First-principles data

According to r²SCAN+rVV10, a P4mm PbTiO3(001) ferroelectric capacitor with RuO2-terminated SrRuO3(001) top and bottom electrodes in short circuit (thickness 17 cation planes, terminated by PbO, SrRuO3 in the cubic perovskite structure strained to match the ferroelectric, abrupt junctions, single-domain state) (remark: not checked against measurements) has an ε_zz at the film center (relative to bulk at the same in-plane lattice) of -2.3 % and an average out-of-plane polar displacement of cations relative to anions in the bulk of 0.41 angstrom. At the r²SCAN+rVV10 level, a shorted capacitor of tetragonal (P4mm) PbTiO3 (001) between Pt(001) electrodes (17 cation planes thick, ending in TiO2, fcc Pt strained to fit the film, abrupt single-domain model, with Zr in place of all the outermost cations at its top interface, polarized toward the top interface) (remark: not checked against measurements) shows an ε_zz at the film center (relative to bulk at the same in-plane lattice) of 1.4 % and an average out-of-plane polar displacement of cations relative to anions in the bulk of 0.41 angstrom. At the r²SCAN+rVV10 level, a short-circuited TiC(001)/KNbO3(001)/TiC(001) heterostructure with KNbO3 in the tetragonal P4mm phase (16 cation planes thick, ending in NbO2 below and KO above, rock-salt TiC strained to fit the film, abrupt single-domain model, polarized toward the top interface) (remark: not checked against measurements; the electrode is strained by up to 8.1%) shows an ε_zz at the film center (relative to bulk at the same in-plane lattice) of -0.9 %. According to r²SCAN+rVV10, a shorted capacitor of tetragonal (P4mm) BaTiO3 (001) between Ag(001) electrodes (17 cation planes thick, ending in TiO2, fcc Ag strained to fit the film, abrupt single-domain model) (remark: not checked against measurements) has an ε_zz at the film center (relative to bulk at the same in-plane lattice) of -0.8 % and an average out-of-plane polar displacement of cations relative to anions in the bulk of 0.14 angstrom.